Calculations on a silicon–vacancy defect pair (Si_Al–V_Al) in wurtzite aluminum nitride in P6_3mc (0 charge state, S = 1, near-C1 symmetry) with DFT-HSE06 yield a sum of Al atomic spin populations of 0.01 electrons, a sum of N atomic spin populations of 1.99 electrons and a sum of Si atomic spin populations of 0.00 electrons.
With DD-PBE0 on HSE06 geometries, we obtain for an aluminum–aluminum defect pair (Al_Zr–Al_Zr) in HZO (HfZrO4) in Pc (polar orthorhombic, layer-by-layer Hf/Zr ordering on (001), defect charge -1, total spin 1/2, defect point group ≈ C1) (remark: this charge is never the stable one) a sum of Al atomic spin populations of -0.01 electrons, a sum of Hf atomic spin populations of -0.01 electrons, a sum of O atomic spin populations of 1.02 electrons and a sum of Zr atomic spin populations of 0.00 electrons.
Calculations on Ca on Al's site next to Ge on Al's site in alpha-Al2O3 in R-3c (charge +1, spin 1/2, about C1 symmetry) with r2SCAN on HSE06 geometries yield a sum of Al atomic spin populations of -0.01 electrons, a sum of Ca atomic spin populations of 0.01 electrons, a sum of Ge atomic spin populations of 0.00 electrons and a sum of O atomic spin populations of 1.00 electrons.
With DD-PBE0 on HSE06 geometries, we obtain for an aluminum–boron defect pair (Al_Si–B_Si) in 3C-silicon carbide in F-43m (3C polytype, charge state -1, S = 1/2, approximately Cs symmetry) a sum of Al atomic spin populations of 0.06 electrons, a sum of B atomic spin populations of 0.01 electrons, a sum of C atomic spin populations of 0.88 electrons and a sum of Si atomic spin populations of 0.05 electrons.